Simulation summary

LDA+SOC run on WRu (R-3m) finished: density of electronic states g(E) within roughly 0.4 eV on either side of the Fermi level = 0.911 states/eV per atom
DFT-PBE run on InGaSe₂, 2D sheet finished: theoretical energy band gap = 1.41 eV
DFT (LDA) run on lithium hexafluoroaurate (R3̄, no. 148) (remark: without LO-TO splitting) finished: highest Γ-point phonon frequency = 626 cm⁻¹
DFT (LDA) run on Pb4SSeTe2 (P2/m), +1.8% shear strain between [100] and [010] finished: theoretical Eg^dir = 0.158 eV
r²SCAN+rVV10 run on TiWTe₄ (P6̄m2, no. 187) finished: theoretical energy band gap = 0.00 eV
DFT-PBEsol run on BaSrTi2O6 (Cm), +2% biaxial strain in the (001) plane (remark: without LO-TO splitting) finished: highest Γ-point phonon frequency = 732 cm⁻¹
DFT-PBEsol run on MnFeCoIn (F4̄3m, no. 216) finished: mean nearest-neighbour distance = 2.565 Å, lattice parameter along the a axis = 5.923 Å, average nearest-neighbor distance at the 8-coordinate In site = 2.565 Å
DFT-PBEsol run on HfSi5N8 (I-4) finished: theoretical Eg^dir = 3.410 eV
DFT-PBE run on HfNbV₂O₈ (C2/m, no. 12), biaxially strained by -1.2% in the (100) plane finished: average volume per atom = 11.2 Å3/atom
DFT-PBE run on Bi3Sb5 (R3m) finished: minimum optical phonon frequency ω_min at the Γ point (imaginary modes negative) = 34.15 cm⁻¹
DFT-r2SCAN run on W₃Ag (Cmmm, no. 65), at a pressure of 4.5 GPa finished: density of electronic states g(E) within roughly 0.2 eV on either side of the Fermi level = 0.581 states/eV per atom, mean Fermi speed = 5.476 10⁵ m/s
HSE06@PBE run on Al₃SbAs₂ (I4̄m2, no. 119) finished: theoretical Eg^dir = 1.844 eV
DFT-PBE run on yttrium orthotantalate (P4̄m2, no. 115) (remark: doubtful) finished: me* = 0.69 m_e
LDA (VWN) run on moschelite (dimercury diiodide) finished: harmonic mean of the directional hole effective masses = 0.537 m_e
PET-OMAD-S (machine-learned potential) run on LuLaRu₆Si₄ (P6/mmm, no. 191), biaxially strained by -3% in the (0001) plane finished: E(ε) − E(0) = 20.33 meV/atom, direction-averaged in-plane stress σip (positive for tension) = -7.449 GPa
DFT-PBEsol run on ZrSi₂GeO₈ (P1̄, no. 2) finished: me* = 0.54 m_e
GLLB-SC run on Zn₂SnSiO₆ (R3, no. 146), (0001) in-plane biaxial strain of +2.4%, no out-of-plane cell relaxation finished: theoretical Eg^dir = 4.124 eV
DFT-PBEsol run on wurtzite zinc monosulfide (P6₃mc, no. 186), under uniaxial strain of -1% in the [112̄0] direction finished: minimum optical phonon frequency ω_min at the Γ point (imaginary modes negative) = 69.31 cm⁻¹, mean high-frequency relative permittivity = 5.995 [experiment: unstrained ZnS (phase not stated): electronic permittivity = 5.13 (single crystal, square of refractive index extrapolated to long wavelength, prism refraction)]
DFT-HSE06 run on Sr₂TiPbO₆ (Fm3̄m, no. 225) finished: theoretical energy band gap = 3.39 eV
DFT-r2SCAN run on IrNiSi₂ (Pmm2, no. 25) finished: average volume per atom = 12.5 Å3/atom
PET-MAD-S 1.6 (machine-learned potential) run on Mg₂BeZn₃Te₆ (P3m1, no. 156) finished: elastic constant C44 = 16.39 GPa
DFT (LDA) run on TaNbC₂ (P6̄, no. 174), same cell size and shape as TaNbN₂ finished: theoretical energy band gap = 0.00 eV
EAM (force field) run on FeCoNi (Imm2, no. 44), under uniaxial strain of +0.5% in the [010] direction finished: E(ε) − E(0) = 0.074 meV/atom, uniaxial normal stress (compression negative) = 0.416 GPa
PBE+D3(BJ) run on Cs₂ClBr (P4/mmm, no. 123), (001) in-plane biaxial strain of +3.6%, no out-of-plane cell relaxation finished: E(ε) − E(0) = 10.52 meV/atom, direction-averaged in-plane stress σip (positive for tension) = 1.210 GPa
PET-OMat-S (machine-learned potential) run on YAlO3 (R-3c), -3.6% uniaxial strain along [0001], other dimensions held (remark: without LO-TO splitting) finished: highest Γ-point phonon frequency = 778 cm⁻¹
DFT-PBE run on Sr2TiRuO6 (I4/m), -0.5% biaxial strain in the (100) plane finished: density of electronic states g(E) within roughly 0.2 eV on either side of the Fermi level = 0.579 states/eV per atom, E(ε) − E(0) = 0.671 meV/atom, direction-averaged in-plane stress σip (positive for tension) = -1.630 GPa
rVV10 run on Cd₂FeClBr₅ (P3m1, no. 156), (0001) in-plane biaxial strain of -2.25%, no out-of-plane cell relaxation finished: density of electronic states g(E) within roughly 0.2 eV on either side of the Fermi level = 0.363 states/eV per atom, spin polarization near the Fermi level = -100 %, maximum site-projected spin moment = 3.474 μ_B, E(ε) − E(0) = 6.757 meV/atom, direction-averaged in-plane stress σip (positive for tension) = -1.886 GPa
PBE0@PBE run on Ta₃NbN₄ (C2, no. 5), [010], [100] shear strain component = +1.12% finished: theoretical energy band gap = 1.55 eV
EAM (force field) run on PtCu3Al (R3m) (remark: without LO-TO splitting) finished: highest Γ-point phonon frequency = 268 cm⁻¹
DFT-PBEsol run on CoNiIn2 (P4/mmm), -2.4% biaxial strain in the (001) plane finished: density of electronic states g(E) within roughly 0.2 eV on either side of the Fermi level = 0.580 states/eV per atom, mean Fermi speed = 4.517 10⁵ m/s, spin polarization near the Fermi level = 3.95 %, maximum site-projected spin moment = 0.503 μ_B, E(ε) − E(0) = 3.967 meV/atom, direction-averaged in-plane stress σip (positive for tension) = -1.492 GPa
vdW-DF-cx run on GeBi₄Te₇ (P3̄m1, no. 164), (0001) in-plane biaxial strain of +3%, no out-of-plane cell relaxation finished: harmonic mean of the directional hole effective masses = 0.112 m_e, E(ε) − E(0) = 17.51 meV/atom, direction-averaged in-plane stress σip (positive for tension) = 2.527 GPa
PET-OMAD-S (machine-learned potential) run on MoSeTe, 2D sheet finished: minimum optical phonon frequency ω_min at the Γ point (imaginary modes negative) = 135.0 cm⁻¹